DFT results

U2NpO6 (P-3m1)
functional: r2SCAN+U
hole mass (in the ab plane): 3.6 m_e
hole mass (along c): 49 m_e

K2NpO2Cl4 (C2/m)
functional: r2SCAN+rVV10
volume: 23.8 Å³ per atom

Ca2ZnSi (P21/m)
functional: DFT (r2SCAN)
nearest neighbours (Zn–Si): 2.58 Å
nearest neighbours (Ca–Zn): 3.07 Å
nearest neighbours (Ca–Si): 3.08 Å

CaFeP (P4/nmm)
functional: r2SCAN+rVV10
absorption of a small sphere in water (400 to 700 nm): 17 μm²/μm³
absorption of a small sphere in water (700 to 1350 nm): 4.0 μm²/μm³

Rh3Se8 (R-3)
functional: DFT (r2SCAN)
electrons per atom (filled shells, Rh 4d): 8.0
band centre from the Fermi level (filled shells, Rh 4d): -3.42 eV
electrons per atom (filled shells, Se 4p): 4.1
band centre from the Fermi level (filled shells, Se 4p): -4.52 eV

BaIn6 (P4/nbm)
functional: DFT (r2SCAN)
absorption of a small sphere in water (400 to 700 nm): 11 μm²/μm³
absorption of a small sphere in water (700 to 1350 nm): 3.8 μm²/μm³

Fe9Ti7O24 (P1)
functional: r2SCAN+U
mean Bader charge (Fe): 1.59 e
mean Bader charge (Ti): 2.35 e
mean Bader charge (O): -1.28 e

AgCoIrF6 (P-31c)
functional: r2SCAN+U
volume: 14.3 Å³ per atom